Task: estimate the PBEsol ΔSCF on r2SCAN+rVV10 geometries result for a surface Hf atom (bonded to 6 O, and to Cl of the adsorbate; 1.1 Å below the adsorbate-free surface's top heavy atom) beside intact adsorbed TiCl4 on clean m-HfO2(001) (coverage 0.95 per nm²) (remark: its lab check passed, but had no case like this; the surface is metastable, as it has a lower form; at best metastable, as a reacted form is lower; less sure for a transition metal in a compound).
Answer: Hf 4f7/2 relative binding energy (substrate line set to zero) 0.40 eV